DFT results

At the hybrid DFT (HSE06) level, Sr2ZrTaO6 (Fm-3m) shows a bulk modulus B_0 of 183 GPa. At the rSCAN level, a freestanding sheet of Ge3TeSeS4 (in the Sn3TeSeS4 lattice) shows a calculated energy gap of 0.5 eV. At the DFT (r2SCAN) level, K4InBrCl4 (Cm) (+1.2% biaxial strain parallel to (001)) shows a volume per atom of 33 Å^3/atom. At the DFT (PBEsol) level, Ni2AuZn (P4/mmm) shows a calculated energy gap of 0.0 eV. At the DFT (PBEsol) level, Ga4SbAs3 (Cmc21) (remark: doubtful: the gap is so narrow that the bands may be crossed or inverted) shows a calculated energy gap of 0.1 eV. Experiment gives GaAs0.75Sb0.25 (alloy, F-43m) a band gap of 1.08 eV (film, 300 K, photoemission). According to hybrid DFT (HSE06), Cs2LiCoC6N6 (Fm-3m) has a calculated lowest direct bandgap of 6.793 eV and a reciprocal of the direction-averaged inverse hole effective mass of 3.710 m₀. According to BLYP, Ta5Al6 (Cmmm) (remark: doubtful: it includes the strain energy of another functional's geometry) has an enthalpy of formation of -0.2 eV atom⁻¹. At the HSEsol level, rocksalt indium(III) antimonide shows a calculated energy gap of 0.0 eV. Experimentally, InSb (sphalerite, F-43m) has a band gap of 0.18 eV (at Γ). According to TPSS, SnSeTe (I212121) has a median of the energy distribution of optical transitions of 3.900 eV. According to SG4, Ag8In3Bi (R3m) has a volume per atom of 20 Å^3/atom. At the DFT (PBEsol) level, Rb5AgO2S (P4/mmm) shows a volume per atom of 31 Å^3/atom. According to DFT (r2SCAN), Ca3Ga4Si2 (C2/m) has a D(E) averaged from about 0.2 eV below to about 0.2 eV above E_F of 0.266 states/eV per atom.